| Formula | Space group | Functional | Magnetic moment [μB per atom] |
|---|---|---|---|
| As1 Fe1 O4 | P3_121 | DFT-r2SCAN | 0.00 |
| LiO3 | Cmc21 | DFT-r2SCAN | 0.00 |
| Cl6 Cu1 K2 Rh1 | P4/mnc | HSEsol | 0.00 |
| Fe1 O1 | I4_1/acd | r2SCAN+U | 0.00 |